| compound | space group | case | functional | remark | maximum zone-center phonon frequency (no LO-TO splitting) [1/cm] |
|---|---|---|---|---|---|
| rhombohedral Pb1 Rh5 | R32 | - | GGA-PBEsol | without LO-TO splitting | 214 |
| monoclinic Al1 F6 Sb1 | C2/m | - | r²SCAN | without LO-TO splitting | 614 |
| Ge5S2Se3 | I4/mmm | - | AM05 | without LO-TO splitting | 213 |
| tetragonal Ba1 Ga2 Ge1 Mn1 | P4/mmm | +2.4% biaxial strain in the (100) plane | GGA-PBEsol | without LO-TO splitting | 332 |
| orthorhombic Al4 Au1 Ca2 Pt5 | Cmmm | +1.5% uniaxial strain along [001], other dimensions held | CHGNet 0.3.0 (machine-learned potential) | without LO-TO splitting | 312 |
| RbSeO4 | P-1 | - | HSE06 | without LO-TO splitting | 986 |
| rhombohedral Ag1 Mg1 Sr1 Zn1 | R3m | - | MACE-MPA-0 (machine-learned potential) | without LO-TO splitting | 227 |
| orthorhombic Pt1 Se1 Sn1 | Pca21 | - | GGA-PBEsol | without LO-TO splitting | 213 |